Calculated properties

At the SG4 level, Sc₃Ru₂Cd [P4/mmm] shows a B_0 of 110 GPa.
At the optPBE-vdW level, CsAuH₃ [I4/mmm] shows a B_0 of 14 GPa.
According to PBEsol, Nb₉FeRu₂ [C2/m] has a B_0 of 217 GPa.
At the PET-OMat-S (machine-learned potential) level, NbV5 [Cmmm] shows a B_0 of 162 GPa.
According to PET-OMat-S (machine-learned potential), Cd₃Be₃S₂Se₄ [P3m1] has a B_0 of 56 GPa.
At the PBEsol level, Li2YAlO4 [I-42m] shows a B_0 of 114 GPa.
According to PET-MAD-S 1.6 (machine-learned potential), La₂SbTe [R3m] has a B_0 of 52 GPa.
At the PET-OMAD-S (machine-learned potential) level, ordered Rb₀.₅Na₀.₂₅K₀.₂₅H [Cmmm] shows a B_0 of 14 GPa.